Compound & System & Theory & Remark & Lowest-energy removal cost among the sites examined, any ligands taken off the surface [eV] \\
\hline
4H-SiC(000$\bar{1}$) with each top C singly capped by H, 9.2 H per nm² of which are replaced by F & removal of one surface atom as SiF(g), 0.98 nm² cell & RPBE//r2SCAN+rVV10 & not checked against measurements; a rebuilt layer, which a real surface needn't reach; an upper bound; on the hexagonally stacked one of this polytype's two terraces; this coverage is unstable against its neighbours, or a lower structure was missed & 6.30 \\
Si(111), with one H on each top Si atom, after adsorbing 5.2 HF per nm² & removal of one surface atom as SiF3(g), 1.15 nm² cell & rev-vdW-DF2//r2SCAN+rVV10 & not checked against measurements; a rebuilt layer, which a real surface needn't reach; an upper bound & 2.91 \\
rhodium (111) surface, bare before adsorption, with 12.1 × 10¹⁴ F atoms/cm² adsorbed & removal of one surface atom as RhF3(g), 0.75 nm² cell & rev-vdW-DF2//r2SCAN+rVV10 & not checked against measurements; a rebuilt layer, which a real surface needn't reach; an upper bound; r2SCAN+rVV10's magnetism here may be an artefact & 2.85 \\
fluorinated anatase TiO$_{2}$ (001) surface bearing 4.7 terminal F/nm², after 3.1 O/nm² were each substituted by 2 F & removal of one surface atom as TiF4(g), 1.28 nm² cell & HSE06//r2SCAN+rVV10 & not checked against measurements; a rebuilt layer, which a real surface needn't reach; an upper bound & 2.64 \\
initially bare tetragonal SrTiO3(001), TiO2-ended, after adsorbing 2.5 HF per nm² & removal of one surface atom as H2O(g), 1.21 nm² cell & HSE06//r2SCAN+rVV10 & not checked against measurements; a rebuilt layer, which a real surface needn't reach; an upper bound & 1.19 \\
initially bare α-quartz SiO2(0001), closed by siloxane bridges, after adsorbing 2.8 HF per nm² & removal of one surface atom as SiF4(g), 1.44 nm² cell & RPBE//r2SCAN+rVV10 & not checked against measurements; a rebuilt layer, which a real surface needn't reach; an upper bound & 5.57 \\
diamond(100)-(2×1), with one H on each dimer atom, after replacing 15.8 H per nm² by Br & removal of one surface atom as CBr4(g), 1.01 nm² cell & r2SCAN+rVV10 & not checked against measurements; a rebuilt layer, which a real surface needn't reach; an upper bound & 2.42 \\
gold (100) surface, bare before adsorption, with 5.9 × 10¹⁴ H atoms/cm² adsorbed & removal of one surface atom as Au(g), 1.34 nm² cell & RPBE//r2SCAN+rVV10 & not checked against measurements; an upper bound & 2.89 \\
iridium (111) surface, bare before adsorption, with 7.9 × 10¹⁴ O atoms/cm² adsorbed & removal of one surface atom as IrO2(g), 0.76 nm² cell & rev-vdW-DF2//r2SCAN+rVV10 & not checked against measurements; an upper bound & 5.74 \\
Ge(110), H-capped at every top Ge atom, with Cl in place of 6.6 H per nm² & removal of one surface atom as GeCl(g), 1.36 nm² cell & RPBE//r2SCAN+rVV10 & not checked against measurements; an upper bound & 2.35 \\
Br-covered GaAs(110) at a coverage of 11.8 Br atoms/nm², starting from the clean surface & removal of one surface atom as GaBr3(g), 1.35 nm² cell & rev-vdW-DF2//r2SCAN+rVV10 & not checked against measurements; a rebuilt layer, which a real surface needn't reach; an upper bound & 0.90 \\
initially clean GaN(10$\bar{1}$0) with 4.1 adsorbed HBr molecules per nm² & removal of one surface atom as GaBr3(g), 0.99 nm² cell & r2SCAN+rVV10 & not checked against measurements; an upper bound & 9.03 \\
aluminum (100) surface, bare before adsorption, with 0.8 × 10¹⁴ S atoms/cm² adsorbed & removal of one surface atom as Al(g), 1.27 nm² cell & r2SCAN+rVV10 & not checked against measurements; an upper bound & 3.71 \\
initially bare Si$_{0.5}$Ge$_{0.5}$(100)-p(2×2) with buckled dimers after adsorption of 6.5 Cl per nm² & removal of one surface atom as GeCl(g), 1.23 nm² cell & RPBE//r2SCAN+rVV10 & not checked against measurements; an upper bound; one random arrangement of the alloy & 3.72 \\
initially bare ZrN(100), after replacing 9.5 N per nm² by O & removal of one surface atom as Zr(g), 0.84 nm² cell & RPBE//r2SCAN+rVV10 & not checked against measurements; an upper bound & 6.20 \\
rearranged form of bare monoclinic ZrO2(001), after adsorbing 8.4 HBr per nm² & removal of one surface atom as ZrBr4(g), 1.07 nm² cell & r2SCAN+rVV10 & not checked against measurements; a rebuilt layer, which a real surface needn't reach; an upper bound & 3.06 \\